Calculated properties

Task: estimate the N12 result for HoCoGe2 (Cmcm).
Answer: net spin moment 0.88 μB/atom

Q: What does HISS+SOC give for Ba4Sr8MgIn3 (I4mm, no. 107)?
A: The calculated bandgap energy is 0.00 eV.

Q: What does r2SCAN+D3(BJ) give for an atomically thin sheet of Ni2TeSe3 (R-3m, no. 166) (1 monolayer) (remark: doubtful)?
A: The density of electronic states g(E) within roughly 0.2 eV on either side of the Fermi level is 0.448 states/eV per atom.

Q: What does r²SCAN give for the (001) face of λ-MnO2 (film 8.0 angstroms in thickness) (remark: not the ground state)?
A: The ionisation energy is 6.34 eV.

Q: What does r2SCAN+SOC give for the (11-20) face of Pt2Sn3 (R-3c, no. 167) (film 10.2 angstroms in thickness)?
A: The density of electronic states g(E) within roughly 0.2 eV on either side of the Fermi level is 0.472 states/eV per atom.

Task: estimate the r²SCAN result for the (11-20) surface of Ni2Cu2Al3 (R3m) (6.7 Å film).
Answer: density of electronic states g(E) within roughly 0.2 eV on either side of the Fermi level 0.640 states/eV per atom

Q: What does r²SCAN give for the (001) face of W2P3 (C2/m, no. 12) (film 7.6 angstroms in thickness)?
A: The γ_surf is 1.89 J/m^2.

Task: estimate the PBEsol+DMFT result for Sb substituting for Co in L10 CoPt (P4/mmm) (1 in 16).
Answer: largest screened d-shell local moment in the paramagnetic phase 1.569 μB and max. d-shell μ_inst 1.896 μB

Task: estimate the HSE03 result for P substituting for S (site 1 of 5) in a sheet of TiSn4S5Se5 (1 in 10) (remark: doubtful).
Answer: workfunction 6.36 eV

Q: What does WC give for an Ag atom occupying a Pd lattice site in CsCl-type MnPd (1 of 16 replaced)?
A: The density of electronic states g(E) within roughly 0.4 eV on either side of the Fermi level is 0.638 states/eV per atom, the net spin magnetization integrated over the cell is 0.000 μB and the largest atomic spin magnetic moment is 4.014 μB.

Q: What does mBEEF give for the (0001) face of Pt2Te (P63/mmc, no. 194) (film 8.7 angstroms in thickness) (remark: doubtful: it includes the strain energy of another functional's geometry)?
A: The γ_surf is 1.93 J/m^2.

Q: What does PBEsol give for Co substituting for Ir in Cr3Ir (Pm-3n) (25% Co)?
A: The density of electronic states g(E) within roughly 0.4 eV on either side of the Fermi level is 1.315 states/eV per atom.